{"compound": "La2Ag5PtAl4", "space_group": "Cmmm", "method": "rSCAN", "average DOS within approximately ±0.4 eV of the Fermi level [states/eV per atom]": 0.531}
{"compound": "HfTi5C6", "space_group": "P-3m1", "method": "HSE06", "average DOS within approximately ±0.4 eV of the Fermi level [states/eV per atom]": 0.103}
{"compound": "TiMo3S6Te2", "space_group": "P3m1", "system": "on the lattice of ZrMo3S6Te2", "method": "rev-vdW-DF2", "average DOS within approximately ±0.4 eV of the Fermi level [states/eV per atom]": 0.265, "electron spin polarization in an energy window around EF [%]": 8.22, "highest spin moment of any atom [Bohr magnetons]": 0.138}
{"compound": "NiSi2", "space_group": "Fm-3m", "method": "OFR2", "average DOS within approximately ±0.4 eV of the Fermi level [states/eV per atom]": 0.274}
{"compound": "Nb2MoAl9", "space_group": "Fmmm", "method": "HSE06", "average DOS within approximately ±0.4 eV of the Fermi level [states/eV per atom]": 0.267, "Voigt–Reuss–Hill shear modulus [GPa]": 108.7, "E_VRH [GPa]": 259.8, "maximum zone-centre vibrational frequency of the computational cell [cm^-1]": 400.8, "Poisson's ratio (Hill)": 0.195, "speed of sound (longitudinal, polycrystalline) [km s⁻¹]": 7.801}
{"compound": "TiNb3S8", "space_group": "R3m", "method": "PBEsol+SOC", "average DOS within approximately ±0.4 eV of the Fermi level [states/eV per atom]": 0.684, "highest spin moment of any atom [Bohr magnetons]": 0.186, "maximum on-site orbital magnetic moment (absolute value) [Bohr magnetons]": 0.017}
{"compound": "Zr6C5", "space_group": "C2/m", "system": "on the lattice of Ti6C5", "method": "rev-vdW-DF2", "average DOS within approximately ±0.4 eV of the Fermi level [states/eV per atom]": 0.257}
{"compound": "D022 vanadium trialuminide", "space_group": "I4/mmm", "method": "PBEsol", "average DOS within approximately ±0.4 eV of the Fermi level [states/eV per atom]": 0.291}
{"compound": "CaCo2Si2", "space_group": "I4/mmm", "method": "rVV10", "average DOS within approximately ±0.4 eV of the Fermi level [states/eV per atom]": 0.539}
{"compound": "TaNbWMn", "space_group": "Imm2", "method": "r2SCAN+rVV10", "average DOS within approximately ±0.4 eV of the Fermi level [states/eV per atom]": 0.621}
{"compound": "Ag3AlB8", "space_group": "P6/mmm", "method": "r²SCAN", "average DOS within approximately ±0.4 eV of the Fermi level [states/eV per atom]": 0.216}
{"compound": "NiIn", "space_group": "P63/mmc", "method": "r2SCAN+rVV10", "average DOS within approximately ±0.4 eV of the Fermi level [states/eV per atom]": 0.539}
{"compound": "La6As2SbBi3", "space_group": "C2/m", "method": "optB88-vdW", "average DOS within approximately ±0.4 eV of the Fermi level [states/eV per atom]": 0.214}
{"compound": "BaMgGa3", "space_group": "F222", "method": "MS2", "average DOS within approximately ±0.4 eV of the Fermi level [states/eV per atom]": 0.348}
{"compound": "CoCuCrS4", "space_group": "P222", "method": "BEEF-vdW", "average DOS within approximately ±0.4 eV of the Fermi level [states/eV per atom]": 0.467, "electron spin polarization in an energy window around EF [%]": -73.51, "maximum zone-centre vibrational frequency of the computational cell [cm^-1]": 458.6, "highest spin moment of any atom [Bohr magnetons]": 1.638}
{"compound": "Cd6S3Se2Te", "space_group": "C2/m", "method": "LDA", "average DOS within approximately ±0.4 eV of the Fermi level [states/eV per atom]": 0.245}